crystal	space group	system	method	remark	result
hexagonal lanthanum(III) oxide	-	Ge–Y complex (GeLa–YLa), in the q = -3 charge state	DFT-r2SCAN	such values missed their lab check	initial-state O 1s binding-energy shift from the perfect crystal (one atom 3.6 Å from the defect's centre) -0.61 eV; initial-state O 1s binding-energy shift from the perfect crystal (one atom 3.8 Å from the defect's centre) -0.53 eV; initial-state O 1s binding-energy shift from the perfect crystal (one atom 4.0 Å from the defect's centre) -0.31 eV; initial-state O 1s binding-energy shift from the perfect crystal (one atom 4.1 Å from the defect's centre) 0.11 eV; initial-state O 1s binding-energy shift from the perfect crystal (one atom 4.5 Å from the defect's centre) -0.26 eV; initial-state O 1s binding-energy shift from the perfect crystal (one atom 4.9 Å from the defect's centre) -0.52 eV
m-zirconium oxide	-	Cl–Ga complex (ClO–GaZr), q = 0, 3-fold coordinated O site, host O–Zr bond lengths 2.05–2.16 Å	DFT-r2SCAN	such values missed their lab check	initial-state O 1s binding-energy shift from the perfect crystal (one atom 3.4 Å from the defect's centre) 0.09 eV; initial-state O 1s binding-energy shift from the perfect crystal (one atom 3.5 Å from the defect's centre) 0.02 eV; initial-state O 1s binding-energy shift from the perfect crystal (one atom 3.7 Å from the defect's centre) -0.04 eV; initial-state O 1s binding-energy shift from the perfect crystal (one atom 3.9 Å from the defect's centre) 0.08 eV; initial-state O 1s binding-energy shift from the perfect crystal (one atom 4.0 Å from the defect's centre) 0.02 eV; initial-state O 1s binding-energy shift from the perfect crystal (one atom 5.0 Å from the defect's centre) 0.20 eV
alpha-aluminium oxide	-	Mg–Y complex (MgAl–YAl), in the q = -1 charge state	DFT-r2SCAN	such values missed their lab check	initial-state O 1s binding-energy shift from the perfect crystal (one atom 3.1 Å from the defect's centre) -0.73 eV; initial-state O 1s binding-energy shift from the perfect crystal (one atom 3.2 Å from the defect's centre) -0.95 eV; initial-state O 1s binding-energy shift from the perfect crystal (one atom 3.4 Å from the defect's centre) -0.59 eV
cubic Y2O3	Ia-3	Al on Y's site next to Al on Y's site, charge 0, on the Y site with 6 O at 2.25 to 2.33 Å and the Y site with 6 O at 2.28 Å	DFT-r2SCAN	such values missed their lab check	initial-state O 1s binding-energy shift from the perfect crystal (one atom 3.4 Å from the defect's centre) -0.52 eV; initial-state O 1s binding-energy shift from the perfect crystal (one atom 3.6 Å from the defect's centre) -0.08 eV; initial-state O 1s binding-energy shift from the perfect crystal (one atom 3.7 Å from the defect's centre) 0.06 eV; initial-state O 1s binding-energy shift from the perfect crystal (one atom 3.8 Å from the defect's centre) 0.10 eV; initial-state O 1s binding-energy shift from the perfect crystal (one atom 5.2 Å from the defect's centre) -0.23 eV
ordered Hf₀.₅Zr₀.₅O₂	Pc	Al–La complex (AlHf–LaZr), polar o-phase, (001) planes stacked Hf/Zr/Hf/Zr, q = -2	DFT-r2SCAN	such values missed their lab check	initial-state O 1s binding-energy shift from the perfect crystal (mean over 2 atoms 3.1 Å from the defect's centre, the higher in value of 2 sorts there) -0.38 eV; initial-state O 1s binding-energy shift from the perfect crystal (one atom 3.2 Å from the defect's centre) -0.52 eV; initial-state O 1s binding-energy shift from the perfect crystal (one atom 3.4 Å from the defect's centre) -0.37 eV; initial-state O 1s binding-energy shift from the perfect crystal (one atom 3.6 Å from the defect's centre) -0.23 eV; initial-state O 1s binding-energy shift from the perfect crystal (one atom 4.0 Å from the defect's centre) -0.40 eV; initial-state O 1s binding-energy shift from the perfect crystal (one atom 4.2 Å from the defect's centre) -0.57 eV
monoclinic HfO2	P21/c	In on Hf's site next to Zr on Hf's site, charge -1	DFT-r2SCAN	such values missed their lab check	initial-state O 1s binding-energy shift from the perfect crystal (one atom 3.0 Å from the defect's centre, the higher in value of 2 sorts there) -0.20 eV; initial-state O 1s binding-energy shift from the perfect crystal (one atom 3.3 Å from the defect's centre) -0.42 eV; initial-state O 1s binding-energy shift from the perfect crystal (one atom 3.7 Å from the defect's centre) -0.26 eV; initial-state O 1s binding-energy shift from the perfect crystal (one atom 3.8 Å from the defect's centre) -0.17 eV; initial-state O 1s binding-energy shift from the perfect crystal (one atom 4.1 Å from the defect's centre, the lower in value of 2 sorts there) -0.26 eV; initial-state O 1s binding-energy shift from the perfect crystal (one atom 4.1 Å from the defect's centre, the higher in value of 2 sorts there) -0.18 eV
rutile germanium oxide	P4₂/mnm	Os dopant on a Ge site (OsGe), in the q = +2 charge state	DFT-r2SCAN	such values missed their lab check	initial-state O 1s binding-energy shift from the perfect crystal (mean over 4 atoms 1.9 Å from the defect's centre, the lower in value of 2 sorts there) 1.66 eV; initial-state O 1s binding-energy shift from the perfect crystal (mean over 2 atoms 1.9 Å from the defect's centre, the higher in value of 2 sorts there) 2.04 eV; initial-state Ge 2p binding-energy shift from the perfect crystal (mean over 2 atoms 3.0 Å from the defect's centre) 0.56 eV; initial-state O 1s binding-energy shift from the perfect crystal (mean over 4 atoms 3.3 Å from the defect's centre) 0.57 eV; initial-state O 1s binding-energy shift from the perfect crystal (mean over 3 atoms 3.5 Å from the defect's centre) 0.58 eV; initial-state Ge 2p binding-energy shift from the perfect crystal (mean over 2 atoms 3.5 Å from the defect's centre) 0.73 eV